Calculated properties

When the (010) surface plane of Ag1 Sb1 Te2 (C2/m) (4.3-Å-thick slab) is calculated with HSE06 hybrid DFT, the IP is 4.68 eV.
We ran PET-OMat-S (machine-learned potential) on Ca1 Ga2 Ge2 Sr2 (Immm) and found that its Hill shear modulus is 25.32 GPa, its Hill Young's modulus E<sub>H</sub> is 62.47 GPa, its polycrystalline Poisson's ratio ν (Hill average) is 0.234, its polycrystalline P-wave velocity is 4.083 km s⁻¹, its transverse wave speed c<sub>T</sub> in a polycrystalline solid is 2.407 km s⁻¹ and its Debye characteristic temperature from elastic data is 264.2 K.
We ran PET-OMat-S (machine-learned potential) on Cs2NbCl4Br2 (I4/mmm) and found that its Hill shear modulus is 3.03 GPa, its Hill Young's modulus E<sub>H</sub> is 8.10 GPa, its second-order elastic constant C<sub>11</sub> is 15.59 GPa, its second-order elastic constant C<sub>12</sub> is 4.62 GPa, its second-order elastic constant C<sub>13</sub> is 5.89 GPa and its second-order elastic constant C<sub>33</sub> is 11.06 GPa.
We ran PBEsol+U on SmTlSe2 (R-3m) and found that its atomic volume is 28.6 Å³/atom.